DFT results

When an O atom (in O3Ru; bonded to Ru, and to Ir of the surface; one of 2 alike) of reacted RuO4 (split into O3Ru (on Ir) and O (on Ir)) on adsorbate-free Ir (111) facet (surface coverage 0.98 nm⁻²) is calculated with r²SCAN ΔSCF on r²SCAN+rVV10 geometries (remark: its lab check passed, but had no case like this; other products may be lower), the O 1s core-level binding energy relative to E_F (calibrated against one experimental peak) is 529.64 eV.

When the reaction O-H* + Zr(NMe2)4 → O-Zr(NMe2)3* + HNMe2 (first ligand exchange) on hydroxylated m-ZrO2(-111), OH_br density = 4.5 nm⁻² (br = bridging) (1.33 nm² slab cell) is calculated with r²SCAN+rVV10, the zero-point energy correction to the activation energy from the adsorbed state is -0.13 eV, the zero-point energy correction to the transition-state energy relative to the separated reactants is -0.05 eV, the ZPE(adsorbed state before reaction) − ZPE(separated reactants) is 0.07 eV and the zero-point vibrational energy (ZPVE) correction to the reaction energy between separated reactants and separated products is 0.02 eV.

We ran PBEsol on HSE06 geometries on a Sb_Si-C_Si pair in c-elemental silicon (charge 0, spin 1/2, about C3v symmetry, nucleus: Si with 3 Si at 2.34 Å and 1 Sb at 2.57 Å, 4.32 Å from the atom with the most spin, mean of 3 alike) and found that its net spin within the atom's Voronoi cell is 0.045 electrons.

When the intermediate in the aqueous oxidation of the Si-Si bond of Si(SiH3)(CH3)(OH)-SiH3 (a cluster model of silicon with carbon) by peracetic acid (3 further explicit waters, etchant at 1 mol/L, multistep oxidation; at this point: adduct) is calculated with ωB97M-V/SMD//B3LYP-D4, the Wiberg bond order (WBO) of the silicon–silicon bond to the leaving group is 0.94, the IAO net charge q(Si) of the central atom is 0.84 e and the IAO charge on the leaving Si is 0.37 e.

We ran RPBE at r²SCAN's lattice on N on O's site next to Si on Ga's site in InGaZnO4 [P2/m] (Ga and Zn ordered in rows, charge +1, C1 symmetry, local vibrational mode: the 2nd highest of 4, shared by the defect's N and Si) (remark: its lab check passed, but had no case like this) and found that its ν_harm is 827 cm^-1.

We ran a collision-limit estimate on ωB97M(2)//PBE0-D3(BJ) on the gas-phase reaction ScCp2(iBu) → ScCp2 + iBu (remark: not checked against measurements) and found that its maximum possible log10 k∞ at 200 °C, k∞ in s⁻¹ is -7.6, its maximum possible log10 k∞ at 300 °C, k∞ in s⁻¹ is -2.6 and its maximum possible log10 k∞ at 400 °C, k∞ in s⁻¹ is 1.0.

We ran r²SCAN+rVV10 on ZrO2 (polar orthorhombic Pca2₁) doped with Sm on 18.8% of the cation sublattice and charge-balanced by vacancies on 4.69% of O sites (0 GPa, Zr26Sm6O61 quasirandom supercell, single configuration) (remark: not checked against measurements; the polar phase is strongly distorted) and found that its B_H is 190 GPa and its Hill-averaged shear modulus is 81 GPa.

When gaseous AsH2Cl (name: chloroarsine) is calculated with ωB97M-V//ωB97X-D3(BJ), the vertical IP is 10.29 eV.

When the inclusion of four hexagonally stacked layers on (111) in BN [F-43m] (both faces together) is calculated with HSE06 on r²SCAN geometries, the fault-induced potential step ΔV (electron potential energy), crossing towards the cation face is 0.176 eV.

When an O atom (bonded to 1 Si at 1.67 Å and 1 Hf at 1.92 Å with an angle of 137°; bonded to the added Hf; 2.4 Å into the amorphous SiO2 from the interface) at interstitial Hf (charge -2; 1.1 Å into the amorphous SiO2 from the interface) in a stack of monoclinic HfO2(001) film on an amorphous SiO2 substrate is calculated with r²SCAN ΔSCF on HSE06 geometries (remark: atoms' shifts narrowly missed their lab check; one small model of the interface; includes a wider rearrangement of the stack; atoms move off their sites), the defect-induced shift in the O 1s binding energy of the same atom is -3.13 eV.

We ran transition-state theory on r²SCAN+rVV10 on the reaction Ta(NMe2)5 → Ta(NMe2)4* + NMe2* (Ta(NMe2)5 = pentakis(dimethylamido)tantalum) at a full inhibitor layer of (dimethylamino)trimethylsilane (bound by SiMe3(NMe2) → SiC5H14N* + ½ H2; 2.0 per nm²) on bare (110) face of tungsten (supercell area 1.48 nm², p_gas = 10 Pa) (remark: not checked against measurements; a product has no bond to the surface, and might desorb; the inhibitors move aside, over an unknown barrier; with estimated vibrations) and found that its log10 of the net rate per site in s⁻¹ at 150 °C, ignoring competing reactions is -31.3, its log10 of the net rate per site in s⁻¹ at 250 °C, ignoring competing reactions is -26.5 and its log10 of the net rate per site in s⁻¹ at 350 °C, ignoring competing reactions is -23.4.

When F on O's site in amorphous In-Ga-Zn oxide (In:Ga:Zn = 2:3:1) (at an O site originally bonded to Ga at 1.94 Å, Ga at 2.06 Å, In at 2.23 Å, In at 2.37 Å, Fermi level at the conduction band minimum, against ½F2 and ½O2) is calculated with HSE06 (relaxed in HSE06) (remark: a learned potential made the glass; not checked against measurements; one site in one model), the charged-state formation energy (q = +1) is -0.77 eV and the charged-state formation energy (q = -1) is 0.76 eV.

We ran ωB97M-V//r²SCAN+rVV10 with a CCSD(T) cluster correction on the reaction C2H4(g) → C2H4* (addition to dangling bonds; one C atom bonds to the bare site) at a bare C atom on otherwise H-covered diamond(111) (a neighbouring C bears H, 0.88 nm² cell) (remark: r2SCAN+rVV10 missed its lab check on barriers; a barrierless path may exist) and found that its activation energy with respect to the adsorbed reactant is 0.37 eV, its saddle-point energy relative to the separated reactants is 0.15 eV, its backward reaction barrier is 0.82 eV and its overall energy barrier (largest rise from any state to a later one) is 0.37 eV.

We ran scalar-relativistic CCSD(T) on an isolated pair of neutral He and Y atoms (lowest electronic state found, head-on collision, by centre-of-mass energy) (remark: not checked against measurements) and found that its turning-point distance for a collision energy of 1000 eV is 0.2525 angstrom and its turning-point distance for a collision energy of 3000 eV is 0.143 angstrom.

We ran HSE06 ΔSCF on r²SCAN+rVV10 geometries on a surface O atom (bonded to H and Si; 0.4 Å below the surface's top heavy atom; one of 4 alike) of amorphous SiO2 with 4.1 OH per nm² (remark: its lab check passed, but had no case like this; one small patch, and a learned potential made the glass; the surface is metastable, as it has a lower form) and found that its O 1s XPS binding energy on the vacuum scale with single-line experimental calibration is 538.91 eV and its ΔE_B(O 1s) relative to the substrate line is 0.74 eV.

When a regular Si-Si bond with added H (charge +1; 1.9 Å into the Si from the interface; nearest its centre are H at 0.3 Å, Si at 1.6 Å and Si at 1.6 Å) in a stack of SiO2/Si(001) (model 2) is calculated with PBEsol on HSE06 geometries (remark: atoms' shifts narrowly missed their lab check; one small model of the interface), the defect-induced initial-state ΔE_B(Si 2p) for one atom at a distance of 4.7 Å from the defect center is 0.34 eV, the defect-induced initial-state ΔE_B(Si 2p) for one atom at a distance of 4.8 Å from the defect center is 0.34 eV, the defect-induced initial-state ΔE_B(Si 2p) for one atom at a distance of 5.1 Å from the defect center is 0.33 eV and the defect-induced initial-state ΔE_B(O 1s) for one atom at a distance of 5.4 Å from the defect center is 0.34 eV.

We ran TASK on Heusler Rh2CuSn [Fm-3m] (remark: not checked against measurements) and found that its ρ₀ × λ, isotropic constant electron mean free path is 13.7 ×10⁻¹⁶ Ω m².

We ran scalar-relativistic PBE0 on the phosphorus–cobalt neutral-atom pair in isolation (lowest potential curve found, separated-atom asymptote set to zero) (remark: not checked against measurements) and found that its potential energy of interaction with the atoms 1.1 Å apart is 32.74 eV, its potential energy of interaction with the atoms 1.2 Å apart is 20.08 eV, its potential energy of interaction with the atoms 1.3 Å apart is 11.84 eV, its potential energy of interaction with the atoms 1.4 Å apart is 6.523 eV, its potential energy of interaction with the atoms 1.5 Å apart is 3.136 eV and its potential energy of interaction with the atoms 1.6 Å apart is 0.868 eV.

We ran RPBE on F adatom on clean Re(0001) (coverage of 0.95 nm⁻²) and found that its length of the shortest adsorbate-to-surface F-Re bond is 2.27 angstrom.

When the reaction Si-C + H2S → Si-SH + H-C of one molecule with one Si-C bond in hydrogenated amorphous silicon carbon nitride (SiCN:H) with 39 at.% H (model composition Si36N22C28H54) (molecule in place ahead of cleavage of one typical 1.84 Å bond, between the attacked Si center with 2 N and 2 C ligands and a leaving C connected to 2 H and 2 Si at 106, 113 and 114 degrees to that bond) is calculated with r²SCAN+rVV10 (remark: the glass is a bond-switching model), the Si–C distance (attacked atom to leaving atom) is 1.87 angstrom, the internuclear distance r between the attacked silicon and the sulfur of the attacking molecule is 3.33 angstrom, the distance of the transferred hydrogen atom from the molecule's sulfur atom is 1.35 angstrom and the distance between the leaving C and the transferred H is 2.77 angstrom.

When a Zn atom (bonded to 4 O; 3.51 Å from the defect) at an O vacancy (charge 0; the missing O was bonded to 3 In; nearest metals In at 1.8 Å, In at 1.9 Å, In at 2.5 Å, In at 3.2 Å and Zn at 3.5 Å) in amorphous In-Ga-Zn oxide (In:Ga:Zn = 2:1:2) is calculated with r2SCAN (remark: such values missed their lab check; a learned potential made the glass), the QCC C_Q for Zn-67 is 16.6 MHz and the quadrupolar asymmetry parameter η_Q is 0.42.

When Ge on N's site in wurtzite GaN [P63mc] (net spin 1 μB at charge +4 and 2 μB at charge +3, in a metastable form at charge +4) is calculated with DD-r²SCAN (remark: it has rearranged away from the named sites; one charge is never the lowest (negative U); the same atoms are lower as another defect; the spin is unsure), the mass-weighted structural difference ΔQ = (Σ m_i ΔR_i²)^½ between charge states +4 and +3 is 7.09 amu^½ Å and the ΔR_max between charge states +4 and +3 is 0.71 angstrom.

We ran r²SCAN ΔSCF on r²SCAN+rVV10 geometries on a Cl atom (bonded to 3 Ru of the surface) of the adsorbed product of the step BCl3 → BCl2* + Cl* on adsorbate-free Ru (0001) facet (surface coverage 0.99 nm⁻²) (remark: not checked against measurements; the product may have lower forms) and found that its Cl 2p3/2 XPS chemical shift referenced to Cl bonded to B in the free BCl3 molecule after addition of the adsorbate-free surface's work function is -2.84 eV, its Cl 2p3/2 BE shift, initial-state part (adsorbate-free surface WF added, reference: Cl bonded to B in gas-phase BCl3) is 0.77 eV and its final-state term of ΔBE(Cl 2p3/2) vs. Cl bonded to B in gas-phase BCl3, after adding the work function Φ of the adsorbate-free surface is -3.61 eV.

When the reaction CH2N* → CH2* + N* on Si-terminated TaSi2(10-12) is calculated with r²SCAN+rVV10//rev-vdW-DF2 (remark: the same calculation in rev-vdW-DF2 missed its lab check; the surface itself rearranges), the forward activation barrier from the adsorbed reactant is 0.91 eV.

We ran ωB97X-D3(BJ) on the gas-phase TiI4 + AlCl3 ligand-exchange product complex before dissociation into TiClI3 and AlCl2I (calculated as a singlet) and found that its ΔS(298 K, 1 bar) relative to separated reactants is -158.4 J/(mol K), its Ti–Cl bond length (additional bond between the reactants) is 2.47 angstrom, its Mayer bond order (MBO) of the additional Ti–Cl bond linking the reactants is 0.60 and its Hirshfeld group charge Q of the atoms originating from the first reactant is -0.01 e.

When the reaction AlClI3* → AlClI2* + I* on Al/Ir-terminated IrAl(110) is calculated with harmonic transition-state theory on rev-vdW-DF2 (remark: this method missed its lab check on barriers; the saddle has no imaginary mode on a rigid slab; further bonds break past the saddle), the 300 °C reverse rate constant per site at unit coverages, log10(k/s⁻¹) is 7.0.

When the gas-phase reaction Sb(NMe2)3 → Sb(NMe2)2 + NMe2 is calculated with a collision-limit estimate on ωB97M(2)//PBE0-D3(BJ) (remark: not checked against measurements), the maximum possible log10 k∞ at 200 °C, k∞ in s⁻¹ is -6.0, the maximum possible log10 k∞ at 300 °C, k∞ in s⁻¹ is -1.4 and the maximum possible log10 k∞ at 400 °C, k∞ in s⁻¹ is 1.8.

When the gas-phase dissociation GeH2(iBu) → GeH2 + iBu is calculated with B2GP-PLYP-D3(BJ)//ωB97X-D3(BJ) (remark: not checked against measurements), the BDE(0 K) is 2.10 eV.

We ran LDA on orthorhombic antipolar Hf0.5Zr0.5O2 (space group No. 61, Pbca) containing germanium on 6.25% of its cation sites (0 GPa, Hf15Zr15Ge2O64 quasirandom supercell, single configuration) (remark: not checked against measurements) and found that its total energy relative to the ferroelectric orthorhombic phase (Pca21) is 2.3 meV per formula unit.

We ran RPBE//r²SCAN+rVV10 on the reaction Al(C2H5)3* → Al(C2H5)3(g) at the added Al atom (originally bonded to 5 F) on α-AlF3(01-12) with one extra AlF3 formula unit (lateral cell area of 1.92 nm²) (remark: not checked against measurements; a state may be metastable) and found that its energy change on desorption of the etch product is 0.38 eV.

We ran optB88-vdW//rev-vdW-DF2 on the reaction MoCp(NO)* → Mo(Cp)* + NO* on Mo(321) (remark: the same calculation in rev-vdW-DF2 missed its lab check; a lower path, on which other bonds change too, may exist) and found that its forward activation barrier from the adsorbed reactant is 0.61 eV.

When the Pd_i defect in β-trisilicon tetranitride (atoms exchanged with reservoirs of the pure elements) is calculated with rev-vdW-DF2 with HSE06 band edges (remark: a lower state may be missing; not checked against measurements), the formation energy with the Fermi level at midgap is 2.59 eV and the preferred defect charge q with the electron chemical potential at mid-gap is 0.00 e.